formula & space group & theory & result \\
\hline
BaPd(SeO$_3$)$_2$ & C2/c & r2SCAN & average Ba Bader charge 1.71 e; average Pd Bader charge 0.92 e; average Se Bader charge 2.02 e; average O Bader charge -1.11 e \\
EuGe$_2$ & Cmmm & r2SCAN & worst-axis resistivity scaling figure of merit ρ$_0$ × λ 27.6 ×10⁻¹⁶ Ω m² \\
ScRu$_5$Ga$_6$ & Immm & r2SCAN & orbital-resolved DOS at E$_F$ for Sc 3d (eV⁻¹ per Sc atom) 0.76; orbital-resolved DOS at E$_F$ for Ru 4d (eV⁻¹ per Ru atom) 0.61; orbital-resolved DOS at E$_F$ for Ga 4s (eV⁻¹ per Ga atom) 0.030; orbital-resolved DOS at E$_F$ for Ga 4p (eV⁻¹ per Ga atom) 0.14 \\
CsGaHP$_3$O$_{10}$ & Pca2$_1$ & r2SCAN & energy separation between the two highest valence bands 0.00 eV \\
KGaUCl6 & P-31c & r2SCAN+U & N$_v$ at 300 K 2.2e+20 per cm³; spacing between the uppermost valence band and the next one of like spin 0.00 eV; E$_{VBM}$ − E$_{VBM}$(opposite spin) 0.53 eV \\
CoPO4 & I-4 & HSE06 & calculated electronic band gap 3.06 eV \\
C$_{12}$H$_8$FN$_3$ & P-1 & r2SCAN+rVV10 & bulk modulus B$_0$ 14 GPa \\
YPd$_2$Zn$_2$ & I4/mmm & r2SCAN & reflectance at 450 nm 47 %; reflectance at 550 nm 65 %; reflectance at 633 nm 74 %; reflectance at 650 nm 75 % \\